* amorphous SiC:H with a hydrogen content of 42 at.% (simulation cell Si40C44H60), one NO molecule, bottleneck in one glass cell, ring composition 9 Si + 9 C, center-to-nearest-atom distance 1.74 Å in the unperturbed host, shortest contact r(O···H) = 1.89 Å: r2SCAN+rVV10 (remark: the glass is a bond-switching model; the search can miss sites where the gas takes an electron or reacts; for the intact gas, which may also react with the glass; the gas is partly an ion, which semilocal DFT favours; the barrier is only a lower bound for its path; a lower path may be missing) length of the activated jump 3.6 Å, maximum host-atom displacement between the endpoints of the migration step 0.9 Å, hopping barrier for that one jump from its shallower minimum, using coarser settings 0.23 eV, single-jump E_a from the more stable side (coarser settings) 1.41 eV
* a-SiO2 after densification, one Ne atom, at the migration bottleneck of one glass model, inside a ring with 8 Si and 8 O members, centred 2 Å from the nearest atom before gas insertion, tightest contact 2.31 Å from guest Ne to host O: r2SCAN+rVV10 (remark: the glass is a bond-switching model) length of the activated jump 3.1 Å, maximum host-atom displacement between the endpoints of the migration step 0.2 Å, hopping barrier for that one jump from its shallower minimum, using coarser settings 0.30 eV, single-jump E_a from the more stable side (coarser settings) 0.57 eV
* hydrogenated amorphous carbon (a-C:H) with 36% H (modelled as C96H54), one CO molecule, at one cell's bottleneck, in a ring of 17 C atoms, centred 1.63 Å from the nearest atom of the undisturbed glass, closest contact O to H 2.03 Å: r2SCAN+rVV10 (remark: the glass is a bond-switching model; for the intact gas, which may also react with the glass) length of the activated jump 5.1 Å, maximum host-atom displacement between the endpoints of the migration step 0.3 Å, hopping barrier for that one jump from its shallower minimum, using coarser settings 0.91 eV, single-jump E_a from the more stable side (coarser settings) 1.23 eV
* amorphous Al2SiO5 network, one H2O molecule, at one cell's limiting aperture, a ring window of 4 Al, 2 Si and 6 O atoms, centered 1.54 Å from the closest atom of the undeformed glass, nearest contact H–O 1.48 Å: r2SCAN+rVV10 (remark: a learned potential made the glass; bonds of the glass change; for the intact gas, which may also react with the glass; a lower path may be missing) length of the activated jump 3.5 Å, maximum host-atom displacement between the endpoints of the migration step 0.6 Å, hopping barrier for that one jump from its shallower minimum, using coarser settings 0.35 eV, single-jump E_a from the more stable side (coarser settings) 1.08 eV
* methyl-terminated OSG (SiCOH) with Me/Si = 1.0 (Si22C22O33H66 cell), one CO molecule, single-cell bottleneck, center-to-nearest-atom distance 1.36 Å in the pristine glass, closest approach 2.55 Å between C and H: r2SCAN+rVV10 (remark: the glass is a bond-switching model; a lower path may be missing; the top is approximate, as no saddle converged) length of the activated jump 4.7 Å, maximum host-atom displacement between the endpoints of the migration step 2.4 Å, hopping barrier for that one jump from its shallower minimum, using coarser settings 0.06 eV, single-jump E_a from the more stable side (coarser settings) 0.38 eV
* amorphous Si44N62H26 (a model of SiN:H at 20 at.% H concentration), one CH4 molecule, bottleneck aperture in one simulation box, ringed by 9 Si and 9 N atoms, centered 1.72 Å from the closest atom of the empty glass, 1.74 Å H-to-H closest contact: r2SCAN+rVV10 (remark: the glass is a bond-switching model) length of the activated jump 5.0 Å, maximum host-atom displacement between the endpoints of the migration step 0.9 Å, hopping barrier for that one jump from its shallower minimum, using coarser settings 0.48 eV, single-jump E_a from the more stable side (coarser settings) 2.12 eV
* amorphous AlN network, one H2 molecule, bottleneck in one glass cell, ring composition 3 Al + 3 N, center-to-nearest-atom distance 1.78 Å in the unperturbed host, shortest contact r(H···Al) = 1.76 Å: r2SCAN+rVV10 (remark: a learned potential made the glass; for the intact gas, which may also react with the glass) length of the activated jump 4.0 Å, maximum host-atom displacement between the endpoints of the migration step 0.1 Å, hopping barrier for that one jump from its shallower minimum, using coarser settings 2.84 eV, single-jump E_a from the more stable side (coarser settings) 3.47 eV
* SiOCN glass (H atomic fraction 11%, model stoichiometry Si40O40N18C10H14), one HF molecule, single-cell bottleneck, center-to-nearest-atom distance 2.74 Å in the pristine glass, closest approach 2.33 Å between H and O: r2SCAN+rVV10 (remark: the glass is a bond-switching model; for the intact gas, which may also react with the glass) length of the activated jump 2.3 Å, maximum host-atom displacement between the endpoints of the migration step 0.1 Å, hopping barrier for that one jump from its shallower minimum, using coarser settings 0.27 eV, single-jump E_a from the more stable side (coarser settings) 0.33 eV
* amorphous TiSi2O6 network, one H2 molecule, at one cell's limiting aperture, a ring window of 3 Ti, 4 Si and 7 O atoms, centered 2.22 Å from the closest atom of the undeformed glass, nearest contact H–O 2.05 Å: r2SCAN+rVV10 (remark: a learned potential made the glass) length of the activated jump 3.3 Å, maximum host-atom displacement between the endpoints of the migration step 0.2 Å, hopping barrier for that one jump from its shallower minimum, using coarser settings 0.20 eV, single-jump E_a from the more stable side (coarser settings) 0.22 eV
* organosilicate glass (SiCOH) with CH2 as a quarter of its bridges (modelled as Si32C16O48H32), one HCl molecule, at one cell's bottleneck, in a ring of 10 Si, 3 C and 7 O atoms, centred 1.3 Å from the nearest atom of the undisturbed glass, closest contact H to O 1.71 Å: r2SCAN+rVV10 (remark: the glass is a bond-switching model; the top is approximate, as no saddle converged) length of the activated jump 4.9 Å, maximum host-atom displacement between the endpoints of the migration step 0.8 Å, hopping barrier for that one jump from its shallower minimum, using coarser settings 1.03 eV, single-jump E_a from the more stable side (coarser settings) 1.15 eV
* hydrogenated amorphous silicon carbonitride (a-SiCN:H, 39 at.% H, Si36N22C28H54 cell), one CO molecule, single-cell bottleneck, center-to-nearest-atom distance 2 Å in the pristine glass, closest approach 2.14 Å between C and H: r2SCAN+rVV10 (remark: the glass is a bond-switching model; for the intact gas, which may also react with the glass) length of the activated jump 4.9 Å, maximum host-atom displacement between the endpoints of the migration step 0.8 Å, hopping barrier for that one jump from its shallower minimum, using coarser settings 0.36 eV, single-jump E_a from the more stable side (coarser settings) 0.47 eV
* organosilicate glass (SiCOH) with one methyl group to three Si (modelled as Si30C10O55H30), one NO molecule, at one cell's bottleneck, in a ring of 12 Si and 12 O atoms, centred 1.24 Å from the nearest atom of the undisturbed glass, closest contact O to H 2.21 Å: r2SCAN+rVV10 (remark: the glass is a bond-switching model; the search can miss sites where the gas takes an electron or reacts; the top is approximate, as no saddle converged) length of the activated jump 3.4 Å, maximum host-atom displacement between the endpoints of the migration step 1.6 Å, hopping barrier for that one jump from its shallower minimum, using coarser settings 0.01 eV, single-jump E_a from the more stable side (coarser settings) 0.53 eV
* hydrogenated amorphous silicon carbonitride (a-SiCN:H, 21 at.% H, Si46N32C26H28 cell), one He atom, at the bottleneck in one glass model, encircled by 8 Si, 4 C and 4 N atoms, centred 1.65 Å from the closest atom of the undistorted host, tightest contact 1.86 Å from guest He to host H: r2SCAN+rVV10 (remark: the glass is a bond-switching model) length of the activated jump 6.2 Å, maximum host-atom displacement between the endpoints of the migration step 0.1 Å, hopping barrier for that one jump from its shallower minimum, using coarser settings 0.22 eV, single-jump E_a from the more stable side (coarser settings) 0.53 eV
* amorphous SiO_x (x = 1.75) in a supercell of composition Si40O70, one H2O molecule, at the migration bottleneck of one glass model, inside a ring with 8 Si and 7 O members, centred 2.43 Å from the nearest atom before gas insertion, tightest contact 1.85 Å from guest H to host O: r2SCAN+rVV10 (remark: the glass is a bond-switching model) length of the activated jump 3.5 Å, maximum host-atom displacement between the endpoints of the migration step 0.1 Å, hopping barrier for that one jump from its shallower minimum, using coarser settings 0.34 eV, single-jump E_a from the more stable side (coarser settings) 0.36 eV
* amorphous Si4O5N2 network, one H2 molecule, at one cell's limiting aperture, a ring window of 6 Si, 1 N and 5 O atoms, centered 2.11 Å from the closest atom of the undeformed glass, nearest contact H–O 2.17 Å: r2SCAN+rVV10 (remark: a learned potential made the glass) length of the activated jump 4.7 Å, maximum host-atom displacement between the endpoints of the migration step 0.0 Å, hopping barrier for that one jump from its shallower minimum, using coarser settings 0.62 eV, single-jump E_a from the more stable side (coarser settings) 0.62 eV
* amorphous ZrO2 network, one Ar atom, at the migration bottleneck of one glass model, inside a ring with 5 Zr and 5 O members, centred 1.74 Å from the nearest atom before gas insertion, tightest contact 2.36 Å from guest Ar to host O: r2SCAN+rVV10 (remark: a learned potential made the glass; bonds of the glass change; a lower path may be missing) length of the activated jump 3.9 Å, maximum host-atom displacement between the endpoints of the migration step 1.1 Å, hopping barrier for that one jump from its shallower minimum, using coarser settings 2.47 eV, single-jump E_a from the more stable side (coarser settings) 2.52 eV